First-principles data

r²SCAN+U predicts that SrV2SbO8 (C2/m) has an imaginary part of the interband dielectric function at 3 eV of 0.21 and an imaginary part of the interband dielectric function at 5 eV of 4.9.

r2SCAN meta-GGA gives CsSrGaF6 (P312, no. 149) a Vzz(F) of 8.31 ×10²¹ V/m² and a F quadrupolar asymmetry parameter ηQ of 0.11.

r²SCAN+rVV10 predicts that Tl3Ce2MnS6 (C2/m) has a D(EF) with spin-orbit interaction of 0.93 per eV per atom.

HSE06 hybrid DFT predicts that CoGeAsO6 (C2/c, no. 15) has a theoretical direct band gap of 2.21 eV.